Simulation summary

crystal  system  functional  remark  IR intensity per cell with the field normal to the surface [km/mol]
a-SiO2 surface at a coverage of 4.1 OH/nm²  band of the rock of CH3 bonded to C (mixed with the C-C stretch of CH3 bonded to C; 2 modes per cell) at the reacting site before the step O-H* + O-Ru(EtCp)* → (O)2Ru* + EtCpH (earlier: Ru(EtCp)(dmpd) binds at O-H and loses dmpd as Hdmpd; dmpd = 2,4-dimethylpentadienyl), in-plane cell area of 1.5 nm²  PBEsol  not checked against measurements; one small patch, and a learned potential made the glass  1.4